DFT results

Compound & System & Theory & Result \\
\hline
gaseous AuBr2 & name: gold dibromide & ωB97X-D3(BJ) & Au Hirshfeld charge 0.27 e; Hirshfeld charge q(Br) per atom -0.13 e; unpaired spin population on gold from Hirshfeld analysis 0.33; Hirshfeld ρ$_{s}$ per Br atom 0.34 \\
gaseous AuCl(CO) & name: carbonylchlorogold & ωB97X-D3(BJ) & Au Hirshfeld charge 0.28 e; Cl Hirshfeld charge -0.35 e; net Hirshfeld charge on coordinated CO 0.07 e \\
gaseous Au(PMe3)⁺ & singlet, cation of: (trimethylphosphine)gold & ωB97X-D3(BJ) & Au Hirshfeld charge 0.36 e; Hirshfeld charge on the trimethylphosphine ligand 0.64 e \\
gaseous Au(NH3) & name: amminegold & ωB97X-D3(BJ) & Au Hirshfeld charge -0.19 e; ammine ligand charge (Hirshfeld) 0.19 e; unpaired spin population on gold from Hirshfeld analysis 0.87; Hirshfeld spin population of the ammine ligand 0.13 \\
gaseous AuMe(NH3)⁺ & doublet, cation of: ammine(methyl)gold & ωB97X-D3(BJ) & Au Hirshfeld charge 0.54 e; Hirshfeld (stockholder) charge of the coordinated methyl group 0.12 e; ammine ligand charge (Hirshfeld) 0.34 e; unpaired spin population on gold from Hirshfeld analysis 0.55; methyl Hirshfeld spin population 0.44; Hirshfeld spin population of the ammine ligand 0.01 \\
gaseous Au(OH)⁺ & doublet, cation of: hydroxogold & ωB97X-D3(BJ) & Au Hirshfeld charge 0.76 e; net Hirshfeld charge of the hydroxide ligand 0.24 e; unpaired spin population on gold from Hirshfeld analysis 0.14; Hirshfeld spin population of the OH ligand 0.86 \\
gaseous AuMe(PMe3) & name: methyl(trimethylphosphine)gold & ωB97X-D3(BJ) & Au Hirshfeld charge 0.05 e; Hirshfeld (stockholder) charge of the coordinated methyl group -0.29 e; Hirshfeld charge on the trimethylphosphine ligand 0.24 e \\
gaseous AuF3⁺ & doublet, cation of: gold trifluoride & ωB97X-D3(BJ) & Au Hirshfeld charge 1.17 e; minimum Hirshfeld charge on a single F atom -0.06 e; most positive F net atomic charge by Hirshfeld partitioning -0.05 e; unpaired spin population on gold from Hirshfeld analysis 0.40; minimum Hirshfeld atomic spin population ρ$_{s}$(F) -0.03; max. Hirshfeld spin on any one F atom 0.32 \\
gaseous AuCl3 & name: gold trichloride & ωB97X-D3(BJ) & Au Hirshfeld charge 0.56 e; minimum Hirshfeld charge on a single Cl atom -0.24 e; most positive Cl net atomic charge by Hirshfeld partitioning -0.08 e \\
gaseous AuS⁺ & triplet, cation of: gold monosulfide & ωB97X-D3(BJ) & Au Hirshfeld charge 0.61 e; S Hirshfeld charge 0.39 e; unpaired spin population on gold from Hirshfeld analysis 0.25; unpaired spin population on sulfur from Hirshfeld analysis 1.75 \\
gaseous AuCl3⁺ & doublet, rearranged, cation of: gold trichloride & ωB97X-D3(BJ) & Au Hirshfeld charge 0.43 e; minimum Hirshfeld charge on a single Cl atom 0.16 e; most positive Cl net atomic charge by Hirshfeld partitioning 0.21 e; unpaired spin population on gold from Hirshfeld analysis 0.24; minimum Hirshfeld atomic spin population ρ$_{s}$(Cl) 0.00; max. Hirshfeld spin on any one Cl atom 0.74 \\
gaseous AuMe3(PMe3)⁺ & doublet, cation of: trimethyl(trimethylphosphine)gold & ωB97X-D3(BJ) & Au Hirshfeld charge 0.47 e; least positive methyl ligand charge (Hirshfeld) -0.09 e; most positive Hirshfeld ligand charge q(CH3) 0.09 e; Hirshfeld charge on the trimethylphosphine ligand 0.45 e; unpaired spin population on gold from Hirshfeld analysis 0.15; lowest methyl ligand spin population (Hirshfeld) -0.01 \\
gaseous AuBr & name: gold monobromide & ωB97X-D3(BJ) & Au Hirshfeld charge 0.27 e; Br Hirshfeld charge -0.27 e \\